DFT results

Q: What does transition-state theory on ωB97M-V//r2SCAN+rVV10 give for the reaction N-H* + SiMe3(NMe2) → N-SiMe3* + HNMe2 (SiMe3(NMe2) = (dimethylamino)trimethylsilane) on NH2/NH-terminated amorphous Si3N4 (4.3 NH2/nm², 4.3 NH/nm²) (1.16 nm² periodic slab, gas held at 10 Pa) (remark: not checked against measurements; its edge-sharing tetrahedra may be unusually reactive; one patch of a glass that a learned potential made; the slab has a lower form)?
A: The Arrhenius activation energy for product desorption into the gas phase at 250 °C is 0.44 eV and the log10 of the desorption rate constant of the gaseous product in s⁻¹ at 250 °C is 11.7.

Task: estimate the transition-state theory on HSE06-D3(BJ)//r2SCAN+rVV10 result for the reaction O-H* + Zr(NMe2)4 → O-Zr(NMe2)3* + HNMe2 (Zr(NMe2)4 = tetrakis(dimethylamido)zirconium) at a full inhibitor layer of bis(dimethylamino)dimethylsilane (bound by SiMe2(NMe2)2 + H* → SiC4H12N* + C2H7N; 2.1 per nm²), less one molecule per cell, on amorphous SiO2 film surface with an areal OH density of 4.1/nm² (1.45 nm² periodic slab, gas held at 10 Pa) (remark: not checked against measurements; an upper limit; one patch of a glass that a learned potential made; the reference layer relaxed to a lower form; the slab has a lower form; with estimated vibrations).
Answer: Arrhenius activation energy for product desorption into the gas phase at 250 °C 0.46 eV, log10 of the desorption rate constant of the gaseous product in s⁻¹ at 250 °C 13.0 and lg of the reactive collision probability at the surface at 250 °C 0.0

Task: estimate the transition-state theory on rev-vdW-DF2//r2SCAN+rVV10 result for the reaction O-H* + HfI4 → O-HfI3* + HI at a full inhibitor layer of bis(dimethylamino)dimethylsilane (bound by SiMe2(NMe2)2 + H* → SiC4H12N* + C2H7N; 1.7 per nm²), less one molecule per cell, on amorphous HfO2 film surface with an areal OH density of 6.7/nm² (1.19 nm² periodic slab, gas held at 10 Pa) (remark: not checked against measurements; one patch of a glass that a learned potential made; other bonds change too; with estimated vibrations).
Answer: Arrhenius activation energy for product desorption into the gas phase at 250 °C 0.50 eV and log10 of the desorption rate constant of the gaseous product in s⁻¹ at 250 °C 10.7